Simulation summary

We ran PBEsol on Li2AgGa3O6 in C2/m (remark: doubtful: the cell and its end members may not have kept one structure) and found that its energy of mixing from AgGaO2 and LiGaO2 in the R-3m structure is 147.1 meV/atom. We ran SevenNet-l3i5 (machine-learned potential) on Ag2Ga3LiO6 in C2/m (remark: doubtful: the cell and its end members may not have kept one structure) and found that its energy of mixing from AgGaO2 and LiGaO2 in the R-3m structure is 70.22 meV/atom.